crystal	space group	method	a [Å]	lattice parameter b [Å]	c [Å]	calculated density [g/cc]	mean nearest-neighbour (NN) spacing [Å]	conventional unit-cell parameter β [°]
SrZn2N2	P2/m	r2SCAN	4.073	3.398	5.607	5.509	2.094	106.9